First-principles data

According to r²SCAN, an In atom (bonded to 5 O; 3.92 Å from the defect) at an O vacancy (charge +2; the missing O was bonded to 2 In and 2 Zn; nearest metals In at 2.2 Å, In at 2.4 Å, Zn at 2.7 Å, Zn at 2.9 Å and Zn at 3.1 Å) in a-InGaZnO$_{4}$ (cooling rate 270 K/ps) (remark: such values missed their lab check, which had only other elements; a learned potential made the glass) has a ¹¹⁵In quadrupole coupling C_Q (eQV_zz/h) of 224 MHz and an asymmetry parameter η of the electric field gradient tensor of 0.87.